First-principles data

Calculations on SiH4 adsorbed on the clean Ni(111) surface (coverage 1.20 per nm², reacted: split into SiH3 (on Ni) and H (on Ni), 1 Si-H bond opened) with r2SCAN+rVV10 yield a shortest bond from adsorbate Si to surface Ni of 2.18 Å and a shortest bond from adsorbate H to surface Ni of 1.57 Å.

Calculations on Ni/Si-terminated NiSi(111) with adsorbed cyclo-C(CH2CH3)(SiI)CHCHCHCH with rev-vdW-DF2 yield a shortest bond from adsorbate Si to surface Ni of 2.25 Å, a shortest bond from adsorbate Si to surface Si of 2.40 Å, a shortest bond from adsorbate C to surface Si of 1.91 Å, a shortest bond from adsorbate C to surface Ni of 2.09 Å, a longest C-C bond length within the adsorbate of 1.56 Å and a C-Si bond length within the adsorbate of 1.96 Å.

Calculations on SiHN(CH3)2 adsorbed on Ni-terminated δ-Ni2Si(100) (axes b < a < c) with rev-vdW-DF2 yield a shortest bond from adsorbate Si to surface Ni of 2.20 Å, a shortest bond from adsorbate Si to surface Si of 2.87 Å, a shortest bond from adsorbate H to surface Ni of 1.59 Å, a C-N bond length within the adsorbate of 1.46 Å, a N-Si bond length within the adsorbate of 1.72 Å and a Si-H bond length within the adsorbate of 1.70 Å.

Calculations on adsorbed SiCl2 on clean NiAl(110) (non-dissociative adsorption, θ = 1.08 nm⁻²) with rev-vdW-DF2 yield a shortest bond from adsorbate Si to surface Ni of 2.26 Å.